freestanding anatase (I41/amd) TiO2 (101) slab with 6 cation layers, 2 Lu_Ti and 1 V_O in a bare 2×1 cell of 39 Å², dopants in the first subsurface cation layer by r²SCAN on r²SCAN+rVV10 geometries (remark: the same calculation in r2SCAN+rVV10 missed its lab check) -> segregation energy of lutetium relative to the middle of the film, negative if favourable 0.012 eV per Lu